First-principles data

We ran r2SCAN meta-GGA on Ca4Mg3H14 [#189] and found that its shear modulus is 35 GPa and its Young's modulus is 85 GPa.

We ran HSE06 hybrid DFT on CaFe2O4-type BaGd2O4 and found that its formation energy is -3.29 eV per atom.

We ran AFQMC on cohesion (with the RPA's size correction) on Mg3ZnS4 [#215] and found that its cohesive energy by AFQMC is 3.78 eV per atom and its share of the cohesive energy that comes from correlation is 29 %.

We ran r2SCAN meta-GGA on Zr2Fe3Ga [#194] and found that its volume is 15.2 Å³ per atom.